{"compound": "Mg5RhZn", "space_group": "P4/mmm", "method": "PET-OMAD-S (machine-learned potential)", "bulk modulus K [GPa]": 52}
{"compound": "Pb5Ge3O8", "space_group": "I4mm", "method": "TM", "hole effective mass (harmonic mean over directions) [m_e]": 1.445, "median photon energy of the optical transitions [eV]": 4.629}
{"compound": "orthorhombic TaW2", "space_group": "Cmmm", "method": "DFT-r2SCAN", "volume [Å³/atom]": 16.5}
{"compound": "hexagonal Ti3Co2Al3", "space_group": "P-62m", "method": "DFT-PBEsol", "bulk modulus K [GPa]": 148}